Calculated properties

Ba$_{3}$YIr$_{2}$O$_{9}$ (P$\bar{3}$m1) was studied in r²SCAN, where its magnetic moment per atom equals 0.20 μB per atom. Within r2SCAN+rVV10, LiLaEuSe$_{3}$ (C2/m) is found to have a magnetic moment per atom of 0.00 μB per atom. Ti8NiSb2 (C2/m) was studied in r²SCAN, where its magnetic moment per atom equals 0.00 μB per atom. Within r2SCAN+U+rVV10, Rb2LiVBr6 (C2/m) is found to have a magnetic moment per atom of 0.00 μB per atom. Within r²SCAN, Pd$_{3}$Pt (Cmmm) is found to have a magnetic moment per atom of 0.40 μB per atom. Tl$_{2}$NpO$_{2}$F$_{4}$ (C2/m) was studied in r2SCAN+U, where its magnetic moment per atom equals 0.11 μB per atom. NaPdF$_{4}$ (P2$_{1}$/c) was studied in r²SCAN, where its magnetic moment per atom equals 0.00 μB per atom. VFeNiRu (Pmmm) was studied in r²SCAN, where its magnetic moment per atom equals 0.61 μB per atom. Within r2SCAN+U, Rb2CaVF6 (Fm-3m) is found to have a magnetic moment per atom of 0.00 μB per atom. Within r²SCAN, Sc4Hf3Zr2 (P3m1) is found to have a magnetic moment per atom of 0.00 μB per atom. Within r²SCAN, Y$_{3}$Al$_{4}$ (Immm) is found to have a magnetic moment per atom of 0.14 μB per atom. Within r2SCAN+rVV10, Eu$_{2}$CuTe$_{4}$ (P$\bar{4}$m2) is found to have a magnetic moment per atom of 1.92 μB per atom. Within r²SCAN, CuFeS$_{4}$ (P2/m) is found to have a magnetic moment per atom of 0.05 μB per atom. Within r2SCAN+rVV10, Sc$_{7}$GaI$_{12}$ (R$\bar{3}$) is found to have a magnetic moment per atom of 0.00 μB per atom. Within r²SCAN, CuIrF6 (P-1) is found to have a magnetic moment per atom of 0.25 μB per atom. EuAuIn$_{2}$ (Cmcm) was studied in r²SCAN, where its magnetic moment per atom equals 1.77 μB per atom. CaFe$_{3}$Si$_{2}$ (P6/mmm) was studied in r²SCAN, where its magnetic moment per atom equals 0.00 μB per atom. Mg$_{2}$Hg$_{2}$RuO$_{6}$ (C2/m) was studied in r²SCAN, where its magnetic moment per atom equals 0.00 μB per atom. Within r²SCAN, Y$_{3}$In$_{2}$Al (Cmmm) is found to have a magnetic moment per atom of 0.00 μB per atom. Within r2SCAN+rVV10, Li3PuBr8 (C2/m) is found to have a magnetic moment per atom of 0.25 μB per atom. ScWO$_{4}$ (Cmmm) was studied in r2SCAN+U, where its magnetic moment per atom equals 0.00 μB per atom. Within r2SCAN+U+rVV10, CsMnCl$_{3}$ (R$\bar{3}$m) is found to have a magnetic moment per atom of 0.00 μB per atom. Mg3V5O4(BO3)4 (P1) was studied in r2SCAN+U, where its magnetic moment per atom equals 0.00 μB per atom. Within r²SCAN, Sc$_{6}$Ni$_{2}$As (Immm) is found to have a magnetic moment per atom of 0.05 μB per atom. Within r2SCAN+rVV10, Na3GdBr6 (P21/c) is found to have a magnetic moment per atom of 0.70 μB per atom. LiPu$_{2}$S$_{3}$ (Immm) was studied in r²SCAN, where its magnetic moment per atom equals 1.83 μB per atom. Within r²SCAN, ScCo2Ge2 (I4/mmm) is found to have a magnetic moment per atom of 0.00 μB per atom. La$_{2}$MgBi (P4/mmm) was studied in r2SCAN+rVV10, where its magnetic moment per atom equals 0.00 μB per atom. SrMgMn(PO$_{4}$)$_{2}$ (P$\bar{1}$) was studied in r2SCAN+U, where its magnetic moment per atom equals 0.00 μB per atom. Gd$_{6}$CoCl$_{10}$ (P$\bar{1}$) was studied in r2SCAN+rVV10, where its magnetic moment per atom equals 0.00 μB per atom. ScCoGe (Pnma) was studied in r²SCAN, where its magnetic moment per atom equals 0.00 μB per atom. Within r²SCAN, Y$_{2}$ScGe$_{2}$ (P4/mbm) is found to have a magnetic moment per atom of 0.11 μB per atom.